First-principles data

r²SCAN molecular dynamics gives a recoiling Al atom in AlSb in F-43m (bonded to 4 Sb, 144-atom cell at 0 K, kicked along [0.27 -0.77 1], 48° from pointing at a bonded neighbour, on a line that passes 1.1 Å from the Al atom 4.2 Å ahead, one trajectory after a recoil of 9.95 eV) a time of the highest potential energy of 167.2 fs, a distance of the struck atom from its site (at the highest potential energy) of 5.34 Å, a closest Al-Al approach in the cell of 2.44 Å, a closest Al-Sb approach in the cell of 2.17 Å and a closest Sb-Sb approach in the cell of 3.36 Å.